DFT results

NiB3 in Fmmm; r2SCAN; ΔHf: 0.1 eV atom⁻¹
Mn3Ga2Al2 in C2/m; r2SCAN; ΔHf: -0.2 eV atom⁻¹
NaLiCuOF2 in Amm2; r2SCAN; ΔHf: -2.2 eV atom⁻¹
TbFeC in P42/mmc; r2SCAN; ΔHf: -0.3 eV atom⁻¹